reaction Ru(tmm)(CO)2* → Ru(CO)2* + tmm* on Al-terminated RuAl(100), tmm: trimethylenemethane | r2SCAN+rVV10//rev-vdW-DF2 (remark: the same calculation in rev-vdW-DF2 missed its lab check; a bond is so stretched that an adsorbate may be little more than its pieces) | activation barrier relative to the adsorbed reactant: 0.34 eV
bixbyite indium oxide [Ia-3], N–Si defect pair (NO–SiIn), charge 0, C1 symmetry, local vibrational mode: the highest of 7 found about its light atoms, shared by the defect's Si and N | DFT (r2SCAN) (remark: its lab check passed, but had no case like this; the structure may be metastable in r2SCAN) | harmonic ¹⁴N → ¹⁵N isotope shift for the defect N atom: -22.5 cm⁻¹ | ²⁸Si→³⁰Si isotope shift of the harmonic frequency for the defect's Si atom: -5.7 cm⁻¹
the aqueous conversion of [As(C2O4)(OH)] (trigonal pyramidal, singlet, ligand bound by 2 carboxyl O) to [As(C2O4)(OH)(H2O)] (seesaw, singlet, ligand bound by 2 carboxyl O), balanced by liquid water; ligand, in any protonation state: oxalate | LC-ωPBE-D3(BJ)/SMD//B3LYP-D4 with no outer waters (remark: not checked against measurements) | standard Gibbs free energy change at 25 °C: 15.6 kJ/mol
hydroxylated monoclinic ZrO2(-111) facet bearing 4.5 bridging OH groups per square nanometer, reaction O-H* + MoCl5 → O-MoCl4* + HCl at a full inhibitor layer of acetylacetone (enol) (bound by Hacac + OH* → C5H7O2* + H2O; 3.0 per nm²), cell footprint 1.33 nm², gas pressure set to 10 Pa | transition-state theory on HSE06-D3(BJ)//r2SCAN+rVV10 (remark: not checked against measurements; an unconfirmed saddle; the adsorbed precursor is ionized, so this holds only at about one per cell; with estimated vibrations) | log10 of the net turnover frequency in s⁻¹ at 250 °C, neglecting competing reactions: -11.2 | log10 of the net turnover frequency in s⁻¹ at 400 °C, neglecting competing reactions: -8.8 | log10 of the net turnover frequency in s⁻¹ at 550 °C, neglecting competing reactions: -7.2
coincidence interface of Cu(111) with Ta-terminated trigonal Ta2N(0001), domain-matched at 13:9 surface unit cells, 13.9° twist, Ta2N carrying strains of -1.2% and -1.2% | DFT (r2SCAN) (remark: an idealized interface) | lowest formation energy of an interfacial Cu vacancy (against bulk Cu): 0.18 eV | lowest formation energy of an interfacial Cu interstitial (against bulk Cu): 2.27 eV
fragmentation of an isolated RhF2(NH2) molecule into RhF2⁻ and NH2 upon electron attachment | B2GP-PLYP-D3(BJ)//ωB97X-D3(BJ) (remark: not checked against measurements; a ground state's spin is unsure) | thermochemical threshold Eth(0 K): -0.79 eV
amorphous mixed oxide of indium, gallium and zinc in the atomic proportions 4:2:3, Zn atom (bonded to 4 O at 1.94 to 2.06 Å), quenched, defect-free, sample ID 3 | DFT (r2SCAN) (remark: such values missed their lab check; a learned potential made the glass) | nuclear quadrupole coupling constant C_Q of ⁶⁷Zn: 27.7 MHz | asymmetry ηQ of the quadrupole coupling tensor: 0.43
Ta3Sb [Pm-3n], crystal structure from r2SCAN | HSE06 + Boltzmann transport with a constant mean free path (remark: the same calculation in r2SCAN missed its lab check) | weak-field ordinary Hall coefficient at 295 K: 6.61 ×10⁻¹⁰ m³/C
Al3Sc (scandium trialuminide) [Pm-3m], isolated [110] wire in vacuum, 1.16 nm in diameter,, 36-atom Al27Sc9 repeat unit, axial transport at 300 K | RPBE on rescaled r2SCAN geometries (remark: not checked against measurements) | Sharvin conductance: 5.17 G₀ | ballistic electrical conductance divided by cross-section area: 0.368 ×10¹⁵ S/m² | ratio of ballistic conductance per cross-sectional area to that of the bulk: 0.654 | σ/σ_bulk in the constant relaxation time approximation with τ = τ_bulk: 0.183
SiMe3Cl adsorbed on Si(100)-(2×1), with one NH2 and one H on each dimer, and every NH2 on the same side of the row, coverage 0.85 per nm², intact | r2SCAN+rVV10 (remark: not checked against measurements) | E_ads (negative for stable adsorption): -0.42 eV
gaseous allyl, name: allyl radical | B2GP-PLYP-D3(BJ)//ωB97X-D3(BJ) (remark: not checked against measurements) | vertical ionization energy: 7.96 eV | vertical electron affinity (VEA): 0.33 eV | vertical detachment energy of the anion: 0.46 eV
gas-phase dissociative electron attachment e⁻ + Si(allyl)Cl3 → SiCl3 + allyl⁻ | ωB97M-V//ωB97X-D3(BJ) (remark: not checked against measurements) | thermochemical threshold Eth(0 K): 2.88 eV
gaseous Zr(OMe)2, name: dimethoxozirconium | r2SCAN-D4//ωB97X-D3(BJ) (remark: not checked against measurements; a ground state's spin is unsure) | vertical ionization energy: 5.86 eV | adiabatic ionization potential: 5.64 eV | vertical electron affinity (VEA): 0.31 eV | adiabatic electron affinity Eea: 0.54 eV
hydroxylated (-111) face of monoclinic-phase HfO2 bearing 2.3 terminal and 2.3 bridging OH groups per square nanometer, Mo atom (bonded to 6 F, and to 2 O of the surface) of intact adsorbed MoF6, coverage = 0.76/nm2 | r2SCAN on r2SCAN+rVV10 geometries (remark: partly dissociated, with a bond stretched by over 18%; less sure, as electrons probably drifted into a level that the hole pulls down) | Bader charge of Mo with the core hole (hole charge included): 2.71 e | Bader electrons gained by the adsorbate upon core-hole creation (overestimates the charge transfer): 0.77
N vacancy close to the Si3N4/Al0.25Ga0.75N interface for the two polar orientations of Al0.25Ga0.75N, 0.8 Å into the Al0.25Ga0.75N from interface 2, the N face, (000-1), of Al0.25Ga0.75N against Si3N4, at a site bonded to 3 Ga + 1 Si, Fermi level at the VBM of Al0.25Ga0.75N, against N2 molecules | hybrid DFT (HSE06) (remark: one site in one model; not converged with the cell's size; not checked against measurements) | formation energy, charge state -3: 16.06 eV
amorphous In-Zn oxide (In:Zn = 1:1), H atom (neighbours In at 1.82 Å (which has 5 O), In at 2.04 Å (5 O); nearest O at 2.37 and 2.43 Å) at interstitial H (charge -1; as H on metal; nearest metals In at 1.8 Å, In at 2.0 Å, In at 2.9 Å, In at 2.9 Å and In at 3.0 Å) | LAK on r2SCAN geometries (remark: such values missed their lab check, which had only other elements; a learned potential made the glass; usually not the lowest form at this charge) | ²H quadrupole coupling C_Q (eQV_zz/h): 0.044 MHz | asymmetry ηQ of the quadrupole coupling tensor: 0.64
low quartz (silica), Sn–O defect pair (Sn_Si–O_i), charge +2, spin 1, about C1 symmetry, nucleus: Si with 4 O at 1.56 to 1.92 Å, 2.77 Å from the atom with the most spin | PBEsol on HSE06 geometries | local spin population from Voronoi analysis: 0.024 electrons
gas-phase reaction PMe2(OtBu) → PMe2 + OtBu | ωB97M(2)//PBE0-D3(BJ) (remark: not checked against measurements) | bond dissociation enthalpy (BDE) at 298 K: 364.8 kJ/mol
gas-phase dissociative ionization e⁻ + PH2(NMe2) → PH2⁺ + NMe2 + 2 e⁻ | PBE0-D3(BJ)//ωB97X-D3(BJ) (remark: not checked against measurements) | thermochemical threshold Eth(0 K): 12.66 eV
4H-SiC [P63mc], interstitial Si, 4H polytype, charge +3, spin 1/2, about C3v symmetry, nucleus: Si with 3 C at 1.83 Å and 6 Si at 2.36 to 2.37 Å, part of the defect and with the most spin | PBEsol on HSE06 geometries (remark: this charge is never the stable one) | local spin population from Voronoi analysis: 0.301 electrons
coherent epitaxial Al film on Pt(111), 2 ML coverage | r2SCAN+rVV10 (remark: the slab's magnetism may be an artefact) | electronic work function (EWF): 4.02 eV | shortest bond from the contact layer to a substrate Pt atom: 2.53 Å | Bader charge per atom in the first layer: 1.25 e | abs(μ_spin) per atom (Hirshfeld, top layer): 0.00 μB
CHOH(ads) → COH(ads) + H(ads) on Si-terminated TaSi2(10-12) | rev-vdW-DF2 (remark: this method missed its lab check; the surface itself rearranges) | activation barrier relative to the adsorbed reactant: 0.67 eV
Mo-doped SnO2 (P42/mnm, 4.17% of Sn sites substituted, 1.1×10²¹ cm⁻³), periodic neutral impurities, r2SCAN lattice of the undoped host, spin-orbit coupling neglected | TASK on r2SCAN geometries (remark: not checked against measurements) | magnetic moment per impurity atom: 2 μB | magnetic moment of the molybdenum atom: 1.80 μB | mag. moment on the atoms bonded to Mo: -0.11 μB
BH2OC(CF3)(CHC(CF3)(O)) adsorbed on Rh(111) | detailed balance with unit sticking on optB88-vdW//rev-vdW-DF2 (remark: the same calculation in rev-vdW-DF2 missed its lab check on binding energies; a bond is so stretched that an adsorbate may be little more than its pieces; some starts fell apart, so it may be short-lived) | common logarithm of the desorption rate coefficient k_des in s⁻¹ at 200 °C: -6.7 | common logarithm of the desorption rate coefficient k_des in s⁻¹ at 300 °C: -2.3 | common logarithm of the desorption rate coefficient k_des in s⁻¹ at 400 °C: 0.8
gaseous AsHBr⁻, singlet, anion of: bromohydridoarsenic | ωB97X-D3(BJ) | ω_1 (harmonic, 3 modes in ascending order): 248 cm⁻¹ | ω_2 (harmonic, 3 modes in ascending order): 706 cm⁻¹ | ω_3 (harmonic, 3 modes in ascending order): 2155 cm⁻¹
S at the asymmetric 31° grain boundary (-5 -3 4)/(-3 2 1) in θ-CuAl2, lowest-lying configuration found, 3.63 solute atoms nm⁻² | DFT (r2SCAN) (remark: not checked against measurements; the solute changed the boundary's structure; a lower structure may exist) | mean E_seg per solute atom (vs. most stable site in bulk CuAl2, negative = bound): -1.27 eV
W (tungsten) [Im-3m], under isotropic tensile stress | DFT-PBEsol | hydrostatic tensile stress at a mean linear strain of 0.8%: 7.36 GPa | hydrostatic tensile stress at a mean linear strain of 2%: 17.0 GPa | hydrostatic tensile stress at a mean linear strain of 4%: 29.8 GPa | hydrostatic tensile stress at a mean linear strain of 6%: 39.1 GPa | hydrostatic tensile stress at a mean linear strain of 8%: 45.7 GPa | hydrostatic tensile stress at a mean linear strain of 10%: 50.1 GPa
lanthanum- and fluorine-doped TiO2 anatase (2 La in place of titanium and 2 F in place of oxygen in 8 formula units), most favorable arrangement found, no external stress | DFT (LDA) (remark: the same calculation in r2SCAN+rVV10 missed its lab check; the rutile cell is partly reconstructed; the anatase cell is partly reconstructed; these methods wrongly put other TiO2 phases below rutile) | energy difference ΔE relative to the rutile structure: -180.7 meV per formula unit
gaseous BrCN, name: cyanogen bromide | binary-encounter-Bethe (BEB) theory on Hartree-Fock orbitals with an ωB97M-V threshold (remark: not checked against measurements) | electron-impact TICS at 12 eV: 0.0437 Å² | electron-impact TICS at 15 eV: 0.619 Å² | electron-impact TICS at 20 eV: 2.08 Å² | electron-impact TICS at 30 eV: 4.22 Å² | electron-impact TICS at 50 eV: 6.02 Å² | electron-impact TICS at 70 eV: 6.43 Å²
CoZn13 [C2/m], r2SCAN structure, axes c < b < a | LAK + Boltzmann transport with a constant mean free path (remark: not checked against measurements) | [ρ(B) − ρ(0)]/ρ(0) (orbital, B ⊥ J, mean of three axes, Bλ = 100 T nm): 2.5 % | [ρ(B) − ρ(0)]/ρ(0) (orbital, B ⊥ J, mean of three axes, Bλ = 1000 T nm): 48 % | orbital Δρ/ρ (B ∥ I, three-axis average, Bℓ = 100 T nm): 1.1 % | orbital Δρ/ρ (B ∥ I, three-axis average, Bℓ = 1000 T nm): 20 %
gas-phase dissociative ionization e⁻ + AlCpH2 → AlH2⁺ + Cp + 2 e⁻ | B2GP-PLYP-D3(BJ)//ωB97X-D3(BJ) (remark: not checked against measurements) | thermochemical threshold Eth(0 K): 10.44 eV
an isolated pair of neutral Mn atoms, lowest electronic state found, relative to the separate atoms | scalar-relativistic Hartree-Fock (remark: not checked against measurements) | V(r = 0.2 Å): 11470.6 eV | V(r = 0.25 Å): 6961.2 eV | V(r = 0.3 Å): 4455.0 eV | V(r = 0.35 Å): 3009.2 eV | V(r = 0.4 Å): 2130.4 eV | V(r = 0.45 Å): 1547.2 eV